First-principles data

Calculations on Ag2SI4 in I4/m, #87 with DFT (PBEsol) (remark: without LO-TO splitting) yield an ω_max(Γ) of 176 cm-1.
Calculations on MgHg2Te3 in Imm2, #44 (at 2 GPa) with hybrid DFT (HSE06) yield a computed bandgap of 1.10 eV.
With DFT (r2SCAN), we obtain for Zr4CdGa in I422, #97 a formation enthalpy of -0.23 eV per atom.
Calculations on VPtTe4 in P-3m1, #164 with BEEF-vdW yield an atomic volume of 27.4 Å³ per atom.
With SevenNet-l3i5 (machine-learned potential), we obtain for ordered In0.5Ga0.5P0.25Sb0.75 in Cm, #8 a formation enthalpy of -0.17 eV per atom.
Calculations on LaAuOSe in P4/nmm, #129 with DFT (r2SCAN) yield a directionally averaged hole effective mass (harmonic mean) of 0.453 m0.
With hybrid DFT (HSE06), we obtain for MgSc2O4 in R3m (on the lattice of MgGa2O4) a computed bandgap of 6.00 eV.
With DFT (PBEsol), we obtain for MgZn2SSe2 in I-4m2, #119 a second-order elastic constant C13 of 52.59 GPa, a second-order elastic constant C33 of 85.84 GPa, a second-order elastic constant C44 of 28.33 GPa, a Voigt-Reuss-Hill Poisson ratio ν_VRH of 0.337, a polycrystalline P-wave velocity of 4.676 km/s and a S-wave velocity of the polycrystalline material of 2.318 km/s.
Calculations on SrAgZnGe2 in I-4m2 with DFT (PBEsol) yield a second-order elastic constant C33 of 123.5 GPa, a second-order elastic constant C44 of 41.77 GPa, a Voigt-Reuss-Hill Poisson ratio ν_VRH of 0.261, a polycrystalline P-wave velocity of 4.240 km/s, a S-wave velocity of the polycrystalline material of 2.412 km/s and a Debye temperature from elastic constants of 292.8 K.
Calculations on YPd in Cmcm with MS-PBEl yield an atomic volume of 22.6 Å³ per atom.
With DFT (PBEsol), we obtain for Ag2SiS3 in Cmc21 (remark: without LO-TO splitting) an ω_max(Γ) of 557 cm-1.
Calculations on φ-AgIn2 (-2% biaxial strain in the (001) plane) with DFT (r2SCAN) yield a lowest q = 0 optical phonon frequency ν_opt (minus sign if imaginary) of 47.13 cm-1.
Calculations on rutile tin dioxide in P42/mnm, #136 (-2% biaxial strain in the (110) plane) with DFT (r2SCAN) yield a lattice strain Δd/d_0 of the (110) planes of 0.795 %.
With SevenNet-l3i5+D3(BJ) (machine-learned potential), we obtain for wurtzite BeS in P63mc (-0.75% biaxial strain in the (11-20) plane) an E_strain of 0.931 meV/atom and an average in-plane stress (tensile positive) of -1.424 GPa.
Calculations on Li7O2Cl3 in I4/mmm, #139 (at 6 GPa) with DFT (PBEsol) yield a static dielectric constant ε_0 of 12.1.
Calculations on MgCdSn2P2As2 in P1 (+1.5% uniaxial strain along [100]) with hybrid DFT (HSE06) yield a computed lowest direct bandgap of 1.169 eV, an E_strain of 0.971 meV/atom and a uniaxial stress σ (positive in tension) of 0.795 GPa.